r2SCAN run on monoclinic Ba2Ag(BO3)2 [C2/m] finished: energy above the ground-state hull = 0.0 meV atom⁻¹, cohesive energy = 5.79 eV per atom, D_calc = 5.28 g/cm^3